Computed values

ordered ThNBr0.5Cl0.5 (space group P4mm) (superlattice period 1 + 1) was studied in GGA-PBEsol, where its ΔH_f equals -2.15 eV/atom.
cubic silver oxide was studied in TPSS (remark: doubtful: it includes the strain energy of another functional's geometry), where its ΔH_f equals 0.00 eV/atom. When Ag2O (Pn-3m) is measured, the formation enthalpy is -31 kJ/mol (cubic, 298 K).
Within MACE-MPA-0+D3(BJ) (machine-learned potential), Mg3AsP (space group P-42m) (2 + 2 superlattice) is found to have a ΔH_f of -0.45 eV/atom.
Within r2SCAN meta-GGA, TiVGe2Si2 (space group F222) (1 + 1 superlattice) is found to have a ΔH_f of -0.34 eV/atom.
ordered Ta0.5Nb0.5W2 (space group Cmmm) (superlattice period 1 + 1) was studied in PW91 (remark: doubtful: it includes the strain energy of another functional's geometry), where its ΔH_f equals -0.05 eV/atom.
Within MACE-MPA-0 (machine-learned potential), HfZr3N4 (space group Cmmm) is found to have a ΔH_f of -1.77 eV/atom.
Fe2CoNiB4 (space group Pm) (superlattice period 1 + 1) was studied in SevenNet-0 (machine-learned potential), where its ΔH_f equals -0.37 eV/atom.
Within SevenNet-l3i5 (machine-learned potential), BaAsP (space group P6/mmm) (superlattice period 1 + 1) is found to have a ΔH_f of -0.64 eV/atom.
Within PBE+D3(BJ), TaWS4 (space group P-6m2) is found to have a ΔH_f of -1.06 eV/atom.
Ta2NbN3 (space group P-62m) was studied in GGA-PBEsol, where its ΔH_f equals -1.37 eV/atom.
TaTiRu2Rh2Co2 (space group Pmmm) (superlattice period 1 + 1) was studied in DFT-LDA (remark: doubtful: it includes the strain energy of another functional's geometry), where its ΔH_f equals -0.36 eV/atom.
Within GGA-PBEsol, CoCuAs4 (space group P-1) (remark: doubtful: it includes the strain energy of another functional's geometry) is found to have a ΔH_f of -0.08 eV/atom.
CoNi3Al8 (space group C2/m) was studied in r2SCAN meta-GGA (remark: doubtful: it includes the strain energy of another functional's geometry), where its ΔH_f equals -0.40 eV/atom.
ordered PbSnSe0.5S0.5Te (space group P4/mmm) (superlattice period 1 + 1) was studied in PET-MAD-S 1.6 (machine-learned potential), where its ΔH_f equals -0.40 eV/atom.
Within GGA-PBEsol, ordered Sn0.5Ge0.5Se0.25S0.25Te0.5 (space group P4mm) (superlattice period 1 + 1) is found to have a ΔH_f of -0.24 eV/atom.
InAlO3 (space group P6_3/mmc) was studied in GGA-PBEsol, where its ΔH_f equals -2.33 eV/atom.
MgCu2Sn (space group P6_3/mmc) was studied in MACE-MPA-0 (machine-learned potential), where its ΔH_f equals -0.09 eV/atom.
Within PET-OMAD-S (machine-learned potential), WSiC2 (space group I-42d) is found to have a ΔH_f of 0.43 eV/atom.
Within PBE+D3(BJ), an ultrathin sheet of ZrSeTe is found to have a ΔH_f of -0.98 eV/atom.
ordered ScTa0.5Nb0.5Ru2 (space group P4/mmm) (superlattice period 1 + 1) was studied in GGA-PBE (remark: doubtful: it includes the strain energy of another functional's geometry), where its ΔH_f equals -0.55 eV/atom.
Within PET-OMAD-S (machine-learned potential), ZrNbCN (space group P4/mmm) (superlattice period 1 + 1) is found to have a ΔH_f of -1.16 eV/atom.
Within SevenNet-0 (machine-learned potential), C38-type manganese aluminum germanide is found to have a ΔH_f of -0.24 eV/atom.
Within MACE-MPA-0+D3(BJ) (machine-learned potential), ordered W0.5Mo0.5S2 (space group P-6m2) is found to have a ΔH_f of -0.97 eV/atom.
In2AlBN4 (space group P3m1) (superlattice period 2 + 2) was studied in PET-OMAD-S (machine-learned potential), where its ΔH_f equals -0.26 eV/atom.
Within PET-OMAD-S (machine-learned potential), AgCu2Sn (space group P3m1) is found to have a ΔH_f of 0.23 eV/atom.
NbWMo (space group Fmm2) was studied in GGA-PBE (remark: doubtful: it includes the strain energy of another functional's geometry), where its ΔH_f equals -0.04 eV/atom.
NbMoS4 (space group Cm) was studied in r2SCAN meta-GGA (remark: doubtful: it includes the strain energy of another functional's geometry), where its ΔH_f equals -1.06 eV/atom.
Within GGA-PBE, Ga3SbAs2 (space group P3m1) is found to have a ΔH_f of -0.25 eV/atom.
HfTiN (space group Cmmm) (1 + 1 superlattice) was studied in LAK (remark: doubtful: it includes the strain energy of another functional's geometry), where its ΔH_f equals -1.31 eV/atom.
Within GGA-PBE, PbSnSSe (space group P4/mmm) is found to have a ΔH_f of -0.47 eV/atom.
CuRuRhNiAl4 (space group Pmm2) (superlattice period 1 + 1) was studied in GGA-PBEsol, where its ΔH_f equals -0.67 eV/atom.
WSiGe (space group Pmmn) (superlattice period 2 + 2) was studied in SevenNet-0 (machine-learned potential), where its ΔH_f equals -0.21 eV/atom.